## monoclinic HfO2 (P2_1/c, #14), N_i-Zr_Hf, charge 0, spin 1/2, about C1 symmetry, nucleus: Hf with 7 O at 2.07 to 2.29 Å and 1 N at 2.21 Å, 2.21 Å from the atom with the most spin
DFT-HSE06 results
remark: this charge is never the stable one; the isotropic part lacks core polarization
smallest-magnitude principal value of the ¹⁷⁷Hf hyperfine tensor: -11.5 MHz
hafnium-177 hyperfine interaction tensor eigenvalue with the middle absolute value: -11.9 MHz
largest-magnitude principal value of the ¹⁷⁷Hf hyperfine tensor: -12.3 MHz